Calculations on Pb6Se7Zn (space group R-3m, No. 166) with GFN1-xTB (tight binding) yield an elastic tensor component C44 of 12.77 GPa.